Q: What does CCSD(T)//ωB97X-D3(BJ) give for gaseous allyl (name: allyl radical) (remark: not checked against measurements)?
A: The vertical IP is 8.08 eV, the VEA is 0.33 eV and the vertical detachment energy of the anion is 0.46 eV.

Task: estimate the r²SCAN-D4//ωB97X-D3(BJ) result for gaseous PH2(NH2) (name: aminophosphine) (remark: not checked against measurements).
Answer: vertical IP 9.65 eV and ionization energy (adiabatic) 8.30 eV

Task: estimate the r²SCAN-D4//ωB97X-D3(BJ) result for gaseous ZnCl(acac) (name: (acetylacetonato)chlorozinc) (remark: not checked against measurements).
Answer: vertical IP 8.95 eV, ionization energy (adiabatic) 8.69 eV, VEA 0.32 eV, EA_ad 0.72 eV and vertical detachment energy of the anion 0.96 eV

Task: estimate the PBE0-D3(BJ)//ωB97X-D3(BJ) result for gaseous InCl3(NMe3) (name: trichloro(trimethylamine)indium) (remark: not checked against measurements).
Answer: vertical IP 10.32 eV, adiabatic ionization energy (cation is a weakly bound complex of fragments) 8.72 eV, EA_ad 1.36 eV and vertical detachment energy of the anion 2.49 eV